DFT results

Calculations on a Cu substitutional on B in wurtzite boron nitride (1 in 24) with hybrid DFT (HSE06) (remark: doubtful: it includes the strain energy of another functional's geometry) yield a substitution energy of 8.88 eV. Calculations on Au substituting for Ni (site 2 of 2) in CoNi3Al4 (space group Pmmm) (1 in 12) with TM yield a spin polarisation near the Fermi level of -1.55 % and a largest spin moment on one atom of 0.471 μB. With DFT (r2SCAN), we obtain for the (100) surface plane of calcium lanthanum thorium nitride CaLa2ThN4 (space group I4/mmm, #139) (5.1 Å film) a surface energy of 0.62 J/m2. With DFT-PBEsol, we obtain for B2 RuAl (space group Pm-3m) a density of states within about 0.4 eV of the Fermi level of 0.756 states/eV per atom. Calculations on SrGa2Si2 (space group P-3m1) with DFT (LDA) yield a density of states within about 0.2 eV of the Fermi level of 0.208 states/eV per atom. With rVV10, we obtain for a sheet of Sb2Te3 (space group P-3m1) (1 layer) a formation energy of -0.03 eV/atom. Calculations on the (110) surface plane of Rh-Pt-Al compound RhPt4Al5 (space group P4/m, #83) (19.1 Å film) with MACE-MPA-0 (machine-learned potential) yield a surface energy of 1.62 J/m2. With DFT (r2SCAN), we obtain for CsCuCdSeS (space group C2/m, #12) a mean electron effective mass of 0.34 m_e. Calculations on the neutral Al vacancy (site 1 of 4) in Al4PAs3 (space group R3m, #160) (32-atom cell) with DFT (LDA) (remark: doubtful) yield a calculated widest gap near the Fermi level of 1.047 eV. Calculations on the (11-20) surface plane of hafnium zirconium oxide HfZrO (space group P3m1, #156) (6.5 Å film) with DFT (r2SCAN) yield a work function of 2.94 eV. With DFT (r2SCAN), we obtain for a Pd substitutional on Co in Fe-Co-Sn compound Fe2CoSn3 (space group Cmmm, #65) (1 in 6) a lattice constant a of 5.316 Å, a lattice constant b of 9.233 Å, a lattice constant c of 4.517 Å, a mean distance from the doped site to its 10 nearest neighbours of 2.752 Å and a change in volume per atom of 1.252 %. Calculations on a (101) film of La-Sc-Zn compound LaSc5Zn4 (about 10 Å thick (on the ordered crystal's own axes)) with HISS yield a work function of 3.55 eV. Calculations on a Mg substitutional on In in indium(III) fluoride (space group R-3c, #167) (under -1.5% of biaxial strain in the (0001) plane, 1 in 8) with DFT-PBEsol yield a lattice constant a of 5.265 Å, a lattice constant c of 14.62 Å, a mean distance from the doped site to its 6 nearest neighbours of 1.987 Å and a change in volume per atom of -0.361 %. Calculations on CsRbAg6S4 (space group C2/m) with mBEEF (remark: doubtful: it includes the strain energy of another functional's geometry) yield a formation energy of -0.59 eV/atom. Calculations on a Zn substitutional on Al in aluminum tin oxide AlSnO3 (space group P-31m, #162) (1 in 6) with WC (remark: doubtful: it includes the strain energy of another functional's geometry) yield a substitution energy of 6.25 eV. With hybrid DFT (HSE06), we obtain for the (10-10) surface plane of V-Au compound V6Au (space group R-3, #148) (12.9 Å film) a calculated band gap of 0.00 eV. With DFT (r2SCAN), we obtain for TlCdSbCl6 (11-20) (space group P312, #149) (10.2 Å film) an ionization energy of 7.16 eV. With DFT (r2SCAN), we obtain for the (100) surface plane of strontium cobalt nitride SrCo2N2 (space group I4/mcm, #140) (6.0 Å film) an electron affinity of 2.95 eV. With DFT (r2SCAN), we obtain for the (10-10) surface of Ba7Sr4Ca (space group P-3m1) (17.5 Å film) a work function of 2.35 eV. Calculations on a neutral Se-on-Sn antisite defect in calcium tin selenide Ca2SnSe4 (space group Cmmm, #65) (28-atom cell, from the pure elements) with DFT-PBEsol yield a formation energy of 1.58 eV. Calculations on cementite (iron carbide) with r²SCAN+rVV10 yield a net magnetic moment of 1.72 μB/atom. In the lab, Fe3C (Pnma) shows a saturation moment per atom of 1.2 μB (cementite, 291 K, average per Fe atom at 18 C). Calculations on the Mg-In-Ga compound Mg2InGa (space group P4/mmm, #123) with hybrid DFT (HSE06) yield a density of states within about 0.4 eV of the Fermi level of 0.342 states/eV per atom. With DFT-PBEsol, we obtain for a neutral O vacancy (5-fold site) in NaBa2Ta3O9 (space group P-3m1) (30-atom cell) a density of states within about 0.4 eV of the Fermi level of 0.259 states/eV per atom. With PET-OMat-S (machine-learned potential), we obtain for an Y substitutional on Sc (5-fold site) in scandium aluminum oxide Sc3AlO6 (space group C2/m, #12) (1 in 12) a substitution energy of -0.48 eV.